Calculated properties

With r2SCAN+rVV10, we obtain for a Ti$_{2}$FePtSb$_{2}$(110) slab (I$\bar{4}$2d) (d$_{slab}$ = 4.3 Å) an E$_{vac}$ − E$_{VBM}$ of 4.3 eV.

Calculations on Ba$_{4}$C$_{4}$BrCl (C2) with DFT-PBEsol (remark: doubtful: the average over energy may be far from the value at the Fermi level itself, and can even change the other way) yield a density of states within about 0.4 eV of the Fermi energy of 0.357 states/eV per atom.

With PBEsol+DMFT, we obtain for a (100) thin film of CrCo$_{5}$ (thickness ≈ 7 Å, indexed as {110} in the underlying cubic cell, Mn substituted for the outermost Co) a largest paramagnetic-state d-shell local moment at long times of 3.408 μB and a largest equal-time local magnetic moment of any d shell of 3.600 μB.

Calculations on Cd substituting for Si (CdSi) in wurtz-stannite MgCu$_{2}$SiSe$_{4}$ (1 out of 4) with DFT-r2SCAN yield a unit-cell edge length a of 7.960 Å, a unit cell dimension b of 6.863 Å, a c lattice constant of 6.586 Å, a ⟨d⟩ from the doped site to its 4 NNs of 2.595 Å and an atomic volume change ΔΩ/Ω$_{0}$ of 2.379 %.

With r2SCAN+D3(BJ), we obtain for a two-dimensional crystal of VPtSSe$_{3}$ (Cm) (2 monolayers) a calculated VBM–CBM gap of 0.4 eV.

With DFT-PBEsol, we obtain for Pb$_{4}$SnSe$_{2}$Te$_{3}$ (I4mm) (remark: without LO-TO splitting) a highest optical phonon frequency at Γ of 130 cm-1.

With PET-OMAD-S (machine-learned potential), we obtain for a Ba$_{2}$Ir$_{2}$BGe$_{2}$(010) slab (C2/m) (d$_{slab}$ = 10.7 Å) a surface energy σ of 1.1 J m⁻².

Calculations on the (110) surface of Hf5Rh4Cu (P4/mmm) (4.6 Å film) with DFT-HSE06 (remark: doubtful: it includes the strain energy of another functional's geometry) yield a surface energy σ of 1.6 J m⁻².

With DFT-r2SCAN, we obtain for a neutral Pd antisite on the Zn site (PdZn) in ZrPd$_{6}$Zn (P4/mmm) (supercell size: 32 atoms, reference: pure elements) a formation energy E$_{f}$ of 1.3 eV.

With GAM, we obtain for Ir$_{8}$AgPtCu$_{2}$ (Imm2) a density of states within about 0.4 eV of the Fermi energy of 1.346 states/eV per atom and an energy of mixing ΔE$_{mix}$ (reference states: Ir$_{4}$AgCu and Ir$_{4}$PtCu, both in space group Amm2) of 0.615 meV atom⁻¹.

Calculations on a Cr$_{2}$Pt$_{6}$B(111) slab (Fm$\bar{3}$m) (d$_{slab}$ = 4.6 Å) with PBEsol+DMFT yield a calculated VBM–CBM gap of 0.0 eV.

Calculations on a CuGaGe(110) slab (F$\bar{4}$3m) (d$_{slab}$ = 6.1 Å) with r2SCAN+SOC (remark: doubtful: it includes the strain energy of another functional's geometry) yield a surface energy σ of 0.9 J m⁻².

Calculations on Mn$_{2}$Ni$_{2}$PdCu (I4/mmm) with DFT-PBEsol yield a density of states within about 0.4 eV of the Fermi energy of 0.624 states/eV per atom, a spin polarisation of the electronic states near the Fermi level of -2.54 %, a maximum atom-resolved spin moment of 3.412 μB and an energy of mixing ΔE$_{mix}$ (reference states: Mn$_{2}$Pd$_{3}$Cu and Mn$_{2}$Ni$_{3}$Cu, both in space group P4/mmm) of 37.97 meV atom⁻¹.

Calculations on a RbIF(101) slab (I4/mmm) (d$_{slab}$ = 8.1 Å) with HISS+SOC yield a calculated minimum direct band gap of 2.915 eV.

With DFT-PBEsol, we obtain for Hf2AsP (P63/mmc) an elastic tensor component C$_{33}$ of 253.1 GPa, an elastic tensor component C$_{44}$ of 140.2 GPa, a polycrystalline Poisson's ratio ν (Hill average) of 0.256, a speed of sound (longitudinal, polycrystalline) of 4.982 km s⁻¹, a polycrystalline shear wave velocity of 2.854 km s⁻¹ and an elastic-constant Debye temperature T$_{D}$ of 358.5 K.

Calculations on V$_{2}$MoMn (Fm$\bar{3}$m) with DFT-PBEsol yield a mean atomic volume of 13 Å³ per atom.